Simulation summary

1. Mg₂GeS₄ [Fd3̄m]: r2SCAN meta-GGA electron effective mass 0.16 mₑ
2. PtZnC4N4 [P42/mcm]: HSE06 hybrid DFT min. optical phonon freq. at Γ (imag. as negative) 40.99 1/cm
3. LiSr₂AsO [P4/mmm]: PBEsol+D3(BJ) E_f -1.94 eV atom⁻¹
4. BaScGeF [P4/nmm], (110) biaxial strain, ε = +1%: DFT (PBEsol) (remark: without LO-TO splitting) maximum zone-center phonon frequency (no LO-TO splitting) 252 1/cm
5. Zr₂Mo₃Ir [R3̄m], [112̄0]–[11̄00] shear strain: +1.5%: r2SCAN meta-GGA average DOS within approximately ±0.2 eV of the Fermi level 0.721 states/eV per atom, energy relative to the unstrained structure 0.828 meV atom⁻¹, tangential stress 0.990 GPa
6. LaBiO₄ [C2/c]: DFT (PBEsol) (remark: doubtful) total (electronic + ionic) dielectric constant 18.0
7. TaPt5 [C2/m], +3% biaxial strain in the (001) plane: DFT (PBEsol) min. optical phonon freq. at Γ (imag. as negative) 86.63 1/cm
8. TaNi₂Si₂ [Fmmm]: HSEsol average DOS within approximately ±0.4 eV of the Fermi level 0.282 states/eV per atom, highest Γ-point phonon frequency of the simulation cell 568.8 1/cm
9. SnPbSi [Imm2]: DFT-LDA average DOS within approximately ±0.2 eV of the Fermi level 0.126 states/eV per atom, Voigt–Reuss–Hill shear modulus 26.87 GPa, modulus of elasticity (Hill average) 68.54 GPa, Voigt-Reuss-Hill Poisson ratio ν_VRH 0.276, longitudinal acoustic velocity (polycrystalline average) 3.590 km/s, shear sound speed (polycrystalline) 1.998 km/s
10. TiMoC2 [R3m]: DFT (PBEsol) (remark: without LO-TO splitting) maximum zone-center phonon frequency (no LO-TO splitting) 738 1/cm
11. Cr₄Mg [P1̄]: HSE06 hybrid DFT average DOS within approximately ±0.4 eV of the Fermi level 0.468 states/eV per atom
12. BeCdZn₂S₄ [R3m]: r2SCAN meta-GGA electron effective mass 0.23 mₑ